r2SCAN+rVV10 predicts that a cubic erbium antimonide (100)/ferroelectric orthorhombic hafnium oxide (100) junction has a shortest nearest-neighbor distance across the interface of 2.11 angstrom and an interface dipole potential of -0.15 eV.

r²SCAN predicts that the hafnium nitride/AlGaAs2(110) interface has a specific interface energy γi of 1.28 J/m2.

r2SCAN+rVV10 predicts that a L12 VRh3(110)/cubic niobium carbide (100) junction has an ideal work of separation (W_sep) of 3.30 J/m2, a shortest nearest-neighbor distance across the interface of 2.03 angstrom and a contact potential difference Φ(VRh3) − Φ(NbC) of 0.61 eV.

r2SCAN with HSE06 band edges predicts that crystalline hafnium/a-ZrO2, interfacial oxygen 7 nm⁻² (remark: a learned potential made the glass; doubtful) has a hole barrier height of 4.399 eV.